DFT results

Calculations on HfTaC₂ (space group No. 10) (P4/mmm site ordering) with DFT-r2SCAN yield a density of states within about 0.4 eV of the Fermi energy of 0.244 states/eV per atom and a relative energy vs. Pm ordering of 16.31 meV atom⁻¹.

With DFT (LDA), we obtain for Hf2Ti5IrSi8 (space group Pm) a density of states within about 0.4 eV of the Fermi energy of 0.497 states/eV per atom.

Calculations on IrO2 (space group Pa-3) (+1% biaxial strain in the (111) plane) with DFT-PBE (remark: doubtful) yield a density of states within about 0.4 eV of the Fermi energy of 0.620 states/eV per atom.

Calculations on Mn₂Rh₂SbIn₃ (space group No. 6) (fixed Mn₂Rh₂SbBi₃ cell) with RPBE yield a density of states within about 0.4 eV of the Fermi energy of 0.708 states/eV per atom and a largest atomic spin magnetic moment of 3.856 Bohr magnetons.

With r2SCAN+rVV10, we obtain for Hf₂Zr₂Ti₃N₇ (space group No. 160) (ε_biax = +0.75% in the (0001) plane) a density of states within about 0.4 eV of the Fermi energy of 0.337 states/eV per atom.

Calculations on Ti₄TaNb₂Al₉ (space group No. 47) with DFT (LDA) yield a density of states within about 0.4 eV of the Fermi energy of 0.619 states/eV per atom.

Calculations on NbW3Te8 (space group Pm) with DFT-r2SCAN yield a density of states within about 0.4 eV of the Fermi energy of 0.314 states/eV per atom.

With vdW-DF-cx, we obtain for PdS₂ (space group No. 61) (ε_biax = +2% in the (001) plane) a density of states within about 0.4 eV of the Fermi energy of 0.328 states/eV per atom.

Calculations on RuCo₄Si₁₀ (space group No. 139) (ε_biax = -1% in the (001) plane) with DFT-PBE yield a density of states within about 0.4 eV of the Fermi energy of 0.397 states/eV per atom, a ΔE vs. the undeformed cell of 1.316 meV atom⁻¹ and a direction-averaged in-plane stress σip (positive for tension) of -1.539 GPa.

With revTPSS, we obtain for ZrMoSi₄ (space group No. 3) (uniaxial strain ε = -1.6% along [001]) a density of states within about 0.4 eV of the Fermi energy of 0.314 states/eV per atom.

With DFT-r2SCAN, we obtain for HfVNb₂Si₈ (space group No. 44) a density of states within about 0.4 eV of the Fermi energy of 0.407 states/eV per atom.

Calculations on W2Mo2Ge3Si5 (space group Pm) (+1% uniaxial strain along [010]) with DFT-PBEsol (remark: doubtful: the average over energy may be far from the value at the Fermi level itself, and can even change the other way) yield a density of states within about 0.4 eV of the Fermi energy of 0.167 states/eV per atom.

Calculations on ordered Si₃.₅Ge₁.₅C₂ (space group No. 44) with DFT-PBEsol yield a density of states within about 0.4 eV of the Fermi energy of 0.166 states/eV per atom.

Calculations on Fe₈Co₇Ni (space group No. 123) with WC yield a density of states within about 0.4 eV of the Fermi energy of 0.832 states/eV per atom, a spin polarisation of the electronic states near the Fermi level of -61.95 % and a largest atomic spin magnetic moment of 2.776 Bohr magnetons.

Calculations on Co₂OS (space group No. 115) (treated as non-magnetic) with PBE+U yield a density of states within about 0.4 eV of the Fermi energy of 0.631 states/eV per atom.

With DFT-PBE, we obtain for W₃Mo₃Co₇ (space group No. 160) a density of states within about 0.4 eV of the Fermi energy of 1.123 states/eV per atom, a spin polarisation of the electronic states near the Fermi level of -4.28 % and a largest atomic spin magnetic moment of 0.769 Bohr magnetons.

With PBE+D3(BJ), we obtain for Nb₃VSe₄Te₄ (space group No. 156) (ε_biax = +3% in the (10-10) plane) (remark: doubtful) a density of states within about 0.4 eV of the Fermi energy of 0.721 states/eV per atom and a spin polarisation of the electronic states near the Fermi level of -3.27 %.

Calculations on Ba₂YCu₃O₈ (space group No. 123) with DFT-PBEsol yield a density of states within about 0.4 eV of the Fermi energy of 0.519 states/eV per atom.

Calculations on HfZr₂NbO₈ (space group No. 115) (ε_biax = -3% in the (110) plane) with DFT-PBE (remark: doubtful) yield a density of states within about 0.4 eV of the Fermi energy of 0.246 states/eV per atom.

Calculations on Mn₂HgS₃ (space group No. 44) (ferromagnetic) with DFT (LDA) yield a density of states within about 0.4 eV of the Fermi energy of 0.267 states/eV per atom, a spin polarisation of the electronic states near the Fermi level of -16.78 % and a largest atomic spin magnetic moment of 4.150 Bohr magnetons.

With DFT-PBE, we obtain for Nb3AsP2 (space group Cm) (+1.5% biaxial strain in the (001) plane) a density of states within about 0.4 eV of the Fermi energy of 0.298 states/eV per atom, a ΔE vs. the undeformed cell of 6.542 meV atom⁻¹ and a direction-averaged in-plane stress σip (positive for tension) of 4.350 GPa.

With DFT (LDA), we obtain for Ru₄Pt₂NiAl₇ (space group No. 99) (uniaxial strain ε = -1.2% along [110]) a density of states within about 0.4 eV of the Fermi energy of 0.448 states/eV per atom.

With r2SCAN+rVV10, we obtain for AlPN₂ (space group No. 156) a density of states within about 0.4 eV of the Fermi energy of 0.232 states/eV per atom.

With DFT-PBE, we obtain for InAu₂As₂P (space group No. 156) a density of states within about 0.4 eV of the Fermi energy of 0.608 states/eV per atom.

Calculations on ordered Sn₀.₅Si₀.₂₅Ge₀.₂₅Te₂ (space group No. 47) with DFT-PBEsol yield a density of states within about 0.4 eV of the Fermi energy of 0.755 states/eV per atom.

Calculations on CoNi₃Si₈ (space group No. 65) (uniaxial ε_[010] = +4.5%, ε⊥ = 0) with DFT-PBE yield a density of states within about 0.4 eV of the Fermi energy of 0.228 states/eV per atom.

Calculations on TaW₂MoSe₈ (space group No. 25) ((010)-plane biaxial strain: +2%, cell clamped out of plane) with GFN1-xTB (tight binding) yield a density of states within about 0.4 eV of the Fermi energy of 0.287 states/eV per atom, a ΔE vs. the undeformed cell of 8.578 meV atom⁻¹ and a direction-averaged in-plane stress σip (positive for tension) of 3.499 GPa.

With DFT-r2SCAN, we obtain for LiInTaP₃ (space group No. 40) a density of states within about 0.4 eV of the Fermi energy of 0.308 states/eV per atom.

Calculations on TaSiC₂ (space group No. 156) ((0001)-plane biaxial strain: +3%, cell clamped out of plane) with DFT-r2SCAN yield a density of states within about 0.4 eV of the Fermi energy of 0.269 states/eV per atom.

With DFT-r2SCAN, we obtain for ordered Ta₀.₅Nb₀.₅P (space group No. 156) a density of states within about 0.4 eV of the Fermi energy of 0.638 states/eV per atom.

With DFT (LDA), we obtain for TaNbN2 (space group C2) a density of states within about 0.4 eV of the Fermi energy of 0.097 states/eV per atom.

With DFT-PBE, we obtain for Ni₇Ge₂Si₂ (space group No. 156) a density of states within about 0.4 eV of the Fermi energy of 0.517 states/eV per atom.